Calculated properties

- YMn2Si (space group R3m): DFT (PBEsol) K0 133 GPa
- LaAuAsH (space group P3m1), (11-20) surface, 10.8 Å film: r2SCAN meta-GGA valence band maximum below the vacuum level 4.10 eV
- GaB3N2P2 (space group Cm): MS-B86bl near-Fermi-level density of states (DOS, window half-width ≈ 0.4 eV) 0.104 states/eV per atom
- RuAl6 (space group Cmcm), Co substituting for Ru, 1 in 4: DFT (PBEsol) near-Fermi-level density of states (DOS, window half-width ≈ 0.4 eV) 0.313 states/eV per atom